DFT results

compound	space group	functional	remark	excess enthalpy over a mechanical mixture of R-3m MgCN2 and R-3m MgGeN2 [meV/atom]
Mg3Ge2CN6	C2/m, monoclinic	revTPSS	doubtful: it includes the strain energy of another functional's geometry	350.0